DFT results

Task: estimate the HSE06 result for Er on Sc's site in ScAl7N8 [Cm] (an ordered alloy).
Answer: emission linewidth at 300 K for electron capture by the +1 charge state 0.59 eV